1. Ga transport along the Σ11 (113)/[1-10] symmetric tilt grain boundary in face-centred cubic Rh: RPBE (remark: the same calculation in r2SCAN missed its lab check) energy of the substitutional Ga above the most stable state of Ga there 0.00 eV, energy of the pair of substitutional Ga and a vacancy on Rh sites above the most stable state of Ga there 1.29 eV, energy of the Ga interstitial or interstitialcy above the most stable state of Ga there 2.52 eV